| formula | symmetry | system | theory | remark | result | experimental value |
|---|---|---|---|---|---|---|
| TiSi2-type titanium digermanide | - | uniaxial [001] strain of -1.5%, laterally clamped | r²SCAN | - | density of states within about 0.2 eV of the Fermi energy 0.318 states/eV per atom; total energy per atom referenced to zero strain 3.753 meV per atom; uniaxial stress (+ tensile, − compressive) -5.397 GPa | - |
| ZrRuIrSi2 | I-4m2 | in the unit cell of ZrRuCoSi2 | LAK | - | density of states within about 0.2 eV of the Fermi energy 0.386 states/eV per atom | - |
| YAsTe | P4/nmm | under an applied pressure of 1.5 GPa | PBEsol | - | density of states within about 0.2 eV of the Fermi energy 0.347 states/eV per atom | - |
| MnFe3 | Pm-3m | - | PBEsol | doubtful | density of states within about 0.2 eV of the Fermi energy 1.593 states/eV per atom; average band velocity magnitude at E_F 2.838 10⁵ m/s; highest spin moment of any atom 0.000 μB | - |
| AgCdBi | C2/m | in the unit cell of AgZnBi | HSE06 | - | density of states within about 0.2 eV of the Fermi energy 0.222 states/eV per atom | - |
| Fe2NiGa | F-43m | in the unit cell of Fe2NiSi | PBEsol | - | density of states within about 0.2 eV of the Fermi energy 0.618 states/eV per atom; average band velocity magnitude at E_F 3.339 10⁵ m/s; spin polarisation near the Fermi level -21.29 %; highest spin moment of any atom 2.562 μB | - |
| ordered Co4Sn0.5Ge0.5 | C2/m | - | r²SCAN | - | density of states within about 0.2 eV of the Fermi energy 0.666 states/eV per atom; spin polarisation near the Fermi level -45.69 %; highest spin moment of any atom 1.782 μB | - |
| Ba2ScTiO6 | Fm-3m | in the unit cell of Ba2ScSnO6 | PBEsol | - | density of states within about 0.2 eV of the Fermi energy 0.683 states/eV per atom | - |
| TaMo | Fd-3m | - | HSE06 | - | density of states within about 0.2 eV of the Fermi energy 0.656 states/eV per atom; average band velocity magnitude at E_F 7.394 10⁵ m/s | - |
| MgTiGa2 | P4/mmm | - | HSE06 | - | density of states within about 0.2 eV of the Fermi energy 0.269 states/eV per atom; average band velocity magnitude at E_F 7.034 10⁵ m/s | - |
| TaMoRu3Rh3 | P-6m2 | - | OFR2 | - | density of states within about 0.2 eV of the Fermi energy 0.835 states/eV per atom | - |
| K2Ga2S3Te | P3m1 | under an applied pressure of 1 GPa | optB88-vdW | - | density of states within about 0.2 eV of the Fermi energy 0.547 states/eV per atom | - |
| HfCu | P4/nmm | in the unit cell of HfPd | HISS | - | density of states within about 0.2 eV of the Fermi energy 0.413 states/eV per atom; average band velocity magnitude at E_F 5.101 10⁵ m/s | - |
| Zr2CuH2 | I4/mmm | - | revTPSS | - | density of states within about 0.2 eV of the Fermi energy 0.704 states/eV per atom | - |
| HgSbAs | P3m1 | - | PBEsol | - | density of states within about 0.2 eV of the Fermi energy 0.323 states/eV per atom; average band velocity magnitude at E_F 8.789 10⁵ m/s; Hill-averaged shear modulus G_H 17.44 GPa; VRH-averaged elastic modulus E 45.85 GPa; c11 79.32 GPa; c12 20.99 GPa | - |
| Al5N2As3 | Imm2 | - | mBEEF | - | density of states within about 0.2 eV of the Fermi energy 0.032 states/eV per atom | - |
| K | Im-3m | +2% biaxial strain in the (001) plane | PBEsol | - | density of states within about 0.2 eV of the Fermi energy 0.744 states/eV per atom; average band velocity magnitude at E_F 8.273 10⁵ m/s; direction-averaged Drude plasma frequency 4.214 eV; in-plane Drude plasma frequency 4.215 eV; c-axis unscreened plasma energy 4.212 eV; ρ_0λ averaged over transport directions 21.90 10⁻¹⁶ Ω m² | unstrained K (Im-3m): plasma energy 3.9 eV; unstrained K (bcc, Im-3m): plasma energy 3.72 eV (optical) |
| Co2Si | P-62m | - | PBEsol | - | density of states within about 0.2 eV of the Fermi energy 0.897 states/eV per atom; spin polarisation near the Fermi level -48.11 %; highest spin moment of any atom 1.055 μB | - |
| PtAg3 | Pm-3m | +1% (111) biaxial strain | r²SCAN | - | density of states within about 0.2 eV of the Fermi energy 0.282 states/eV per atom; average band velocity magnitude at E_F 9.926 10⁵ m/s; total energy per atom referenced to zero strain 2.149 meV per atom; average of the two in-plane principal stresses (tension taken as positive) 2.022 GPa | - |
| linzhiite (iron disilicide) | - | biaxially strained by -2.4% in the (001) plane, cell otherwise fixed | SG4 | - | density of states within about 0.2 eV of the Fermi energy 0.358 states/eV per atom; average band velocity magnitude at E_F 2.842 10⁵ m/s; total energy per atom referenced to zero strain 21.55 meV per atom; average of the two in-plane principal stresses (tension taken as positive) -12.42 GPa | - |
| antiperovskite Gd3AlC | - | -2.4% (001) biaxial strain | r²SCAN | - | density of states within about 0.2 eV of the Fermi energy 0.450 states/eV per atom; spin polarisation near the Fermi level -21.30 %; highest spin moment of any atom 7.029 μB; total energy per atom referenced to zero strain 15.76 meV per atom; average of the two in-plane principal stresses (tension taken as positive) -4.596 GPa | - |
| Sc3NiCu2 | Cmmm | under an applied pressure of 6 GPa | PBEsol | - | density of states within about 0.2 eV of the Fermi energy 0.667 states/eV per atom | - |
| FeSi | P6/mmm | on the lattice of FeGe | HSE06 | - | density of states within about 0.2 eV of the Fermi energy 0.301 states/eV per atom; spin polarisation near the Fermi level -6.45 %; highest spin moment of any atom 2.881 μB | - |
| TaMoN2 | Pmma | - | HSE12+SOC | - | density of states within about 0.2 eV of the Fermi energy 0.322 states/eV per atom | - |